Calculations on TiCoNi2Ge2 (P4mm) with DFT (r2SCAN) (remark: doubtful) yield a heat of formation of -0.3 eV/atom. Calculations on Ru2AgCu3 (Amm2) with r2SCAN+SOC yield a heat of formation of 0.5 eV/atom. With DFT (PBEsol), we obtain for SrPtGa (P213) a heat of formation of -0.8 eV/atom. Calculations on Fe2IrAl3 (P4/mmm) with DFT (r2SCAN) yield a heat of formation of -0.5 eV/atom. With PBEsol+D3(BJ), we obtain for YAsSb (P4/nmm) (remark: doubtful: it includes the strain energy of another functional's geometry) a heat of formation of -0.9 eV/atom. With WC, we obtain for NiPd8In5 (Amm2) (remark: doubtful: it includes the strain energy of another functional's geometry) a heat of formation of -0.4 eV/atom. Calculations on ordered In0.5Ga0.5As0.5Sb0.5 (Pmmn) with DFT (r2SCAN) (remark: doubtful: it includes the strain energy of another functional's geometry) yield a heat of formation of 0.0 eV/atom. With DFT (PBEsol), we obtain for GaSnBi (I4mm) a heat of formation of 0.0 eV/atom. Calculations on Zr3As4 (I-43d) with SCAN yield a heat of formation of -1.0 eV/atom. With hybrid DFT (HSE06), we obtain for HfZrN2O (I4mm) a heat of formation of -2.4 eV/atom. Calculations on MnNi6In (P4/mmm) with MS2 (remark: doubtful) yield a heat of formation of -0.1 eV/atom. Calculations on PbZn4S4Te (Imm2) with DFT (PBEsol) yield a heat of formation of -0.6 eV/atom. Calculations on Pt2SnSi2 (P63/mmc) with DFT (PBEsol) yield a heat of formation of -0.6 eV/atom. With DFT (PBEsol), we obtain for Sc4SnSb2Se (I-42m) a heat of formation of -0.5 eV/atom. Calculations on Ca3HfTiO7 (I4mm) with LAK (remark: doubtful: it includes the strain energy of another functional's geometry) yield a heat of formation of -3.4 eV/atom. With PET-OMat-S (machine-learned potential), we obtain for Au3Ge (Pmmn) a heat of formation of 0.0 eV/atom. With WC, we obtain for ScHfBi (P4/nmm) a heat of formation of -0.4 eV/atom. With r2SCAN+D3(BJ), we obtain for C28H10F8Se4 (P21/c) a heat of formation of -0.2 eV/atom. Calculations on Y2GeBr2 (P-3m1) with r2SCAN+D3(BJ) yield a heat of formation of -1.8 eV/atom. Calculations on Al5Sb3Se3 (Pmm2) with hybrid DFT (HSE06) yield a heat of formation of -0.6 eV/atom. Calculations on ordered Ga0.8Al0.2P0.6Sb0.4 (Imm2) with DFT (PBEsol) yield a heat of formation of -0.2 eV/atom. With DFT (PBEsol), we obtain for MgLi2SiSe4 (I-42m) a heat of formation of -0.9 eV/atom. Calculations on TiZr2S5Se (Cm) with TM (remark: doubtful: it includes the strain energy of another functional's geometry) yield a heat of formation of -1.5 eV/atom. With DFT (r2SCAN), we obtain for Pb3CdSSe3 (Cm) a heat of formation of -0.7 eV/atom.